Simulation summary

r2SCAN run on tetragonal Cr-Rh-Cu-Ga compound CrRh4CuGa2 (space group P4/mmm, No. 123), under 10 GPa finished: density of states within about 0.4 eV of the Fermi level = 0.458 states/eV per atom, highest zone-centre vibration of the computed cell = 298.9 cm⁻¹, largest spin moment on one atom = 2.599 μB
LDA run on hexagonal tungsten hafnium sulfide (WHf3S8) (space group P-6m2, No. 187) finished: density of states within about 0.4 eV of the Fermi level = 0.235 states/eV per atom
r2SCAN run on tetragonal V-Fe-Co-Al compound V4Fe3Co3Al2 (space group I4/mmm, No. 139) (remark: doubtful) finished: density of states within about 0.4 eV of the Fermi level = 0.614 states/eV per atom, spin polarisation near the Fermi level = 57.40 %, largest spin moment on one atom = 1.631 μB, energy of mixing from V2Fe3Al and V2Co3Al in the P4/mmm structure = 18.34 meV/atom
r2SCAN run on monoclinic Y-Sc-W compound YScW10 (space group C2/m, No. 12) finished: density of states within about 0.4 eV of the Fermi level = 0.633 states/eV per atom, highest zone-centre vibration of the computed cell = 297.7 cm⁻¹, energy of mixing from ScW5 and YW5 in the Cmmm structure = 4.826 meV/atom
vdW-DF3-opt1 run on monoclinic Zr-Ti-Zn compound ZrTiZn10 (space group C2/m, No. 12) finished: density of states within about 0.4 eV of the Fermi level = 0.420 states/eV per atom, energy of mixing from ZrZn5 and TiZn5 in the Cmmm structure = 6.086 meV/atom
HISS run on trigonal MoSi5Ge6 (space group P3m1, No. 156) finished: density of states within about 0.4 eV of the Fermi level = 0.168 states/eV per atom
LDA run on orthorhombic sodium lithium sulfide (NaLi2S9) (space group Imm2, No. 44) finished: density of states within about 0.4 eV of the Fermi level = 0.242 states/eV per atom
AM05 run on monoclinic scandium germanide (ScGe) (space group P21/m, No. 11) finished: density of states within about 0.4 eV of the Fermi level = 0.511 states/eV per atom
r2SCAN run on tetragonal barium nickel lead oxide (BaNi2Pb2O7) (space group I4/mmm, No. 139), in the unit cell of BaNi2Sn2O7 finished: density of states within about 0.4 eV of the Fermi level = 0.060 states/eV per atom, spin polarisation near the Fermi level = 66.83 %, largest spin moment on one atom = 1.679 μB
rVV10 run on Zr4S5Te3 (space group P3m1) finished: density of states within about 0.4 eV of the Fermi level = 0.359 states/eV per atom, shear modulus (Hill average) = 16.96 GPa, Young's modulus (Hill average) = 43.56 GPa, elastic constant C11 = 93.11 GPa, elastic constant C12 = 23.71 GPa, elastic constant C13 = 14.45 GPa
LDA run on monoclinic lanthanum yttrium ruthenium silicide (La2YRu3Si6) (space group C2/m, No. 12) finished: density of states within about 0.4 eV of the Fermi level = 0.611 states/eV per atom
HSE06 run on monoclinic BaNbP2O8 (space group C2/m, No. 12) (remark: doubtful: a missing or small moment may come from starting with too little spin, or none) finished: density of states within about 0.4 eV of the Fermi level = 0.169 states/eV per atom
revTPSS run on cubic Sc-Ru-Ir compound Sc4RuIr3 (space group Im-3m, No. 229) finished: density of states within about 0.4 eV of the Fermi level = 0.313 states/eV per atom
r2SCAN+D4 run on NaSe (space group P-62m) finished: density of states within about 0.4 eV of the Fermi level = 0.360 states/eV per atom
r2SCAN run on MgIr3 (space group Imm2) finished: density of states within about 0.4 eV of the Fermi level = 0.516 states/eV per atom
LDA run on MgZn3Zr4Rh4 (space group I4mm) finished: density of states within about 0.4 eV of the Fermi level = 0.638 states/eV per atom
rVV10 run on monoclinic Hf2Se2TeS (space group Pm, No. 6) finished: density of states within about 0.4 eV of the Fermi level = 0.135 states/eV per atom, highest zone-centre vibration of the computed cell = 274.8 cm⁻¹, energy of mixing from HfSeTe and HfSeS in the P3m1 structure = 9.460 meV/atom
r2SCAN run on trigonal tantalum niobium hafnium carbide (Ta3NbHf2C6) (space group P3m1, No. 156) finished: density of states within about 0.4 eV of the Fermi level = 0.280 states/eV per atom
r2SCAN run on monoclinic Zr-Cr-Mn-Fe compound Zr2CrMn2Fe (space group C2/m, No. 12) (remark: doubtful) finished: density of states within about 0.4 eV of the Fermi level = 0.763 states/eV per atom, spin polarisation near the Fermi level = 12.83 %, highest zone-centre vibration of the computed cell = 325.0 cm⁻¹, largest spin moment on one atom = 3.062 μB, energy of mixing from Zr2CrMn3 and Zr2CrFe3 in the R-3m structure = -7.436 meV/atom
PBEsol run on orthorhombic Nb-Co-Cu compound NbCo2Cu (space group Immm, No. 71) finished: density of states within about 0.4 eV of the Fermi level = 0.596 states/eV per atom
SCAN run on HfZrSb (space group C2/c) finished: density of states within about 0.4 eV of the Fermi level = 0.623 states/eV per atom
optB86b-vdW run on orthorhombic lutetium cobalt germanide (LuCo2Ge2) (space group Fmmm, No. 69) finished: density of states within about 0.4 eV of the Fermi level = 0.663 states/eV per atom
r2SCAN+D3(BJ)-ATM run on orthorhombic V-Au-Al compound VAuAl (space group Cmcm, No. 63) finished: density of states within about 0.4 eV of the Fermi level = 0.528 states/eV per atom, spin polarisation near the Fermi level = 41.86 %, largest spin moment on one atom = 2.402 μB
optB88-vdW run on orthorhombic Ba4Pt2ZnCuSb4 (space group Imm2, No. 44) finished: density of states within about 0.4 eV of the Fermi level = 0.259 states/eV per atom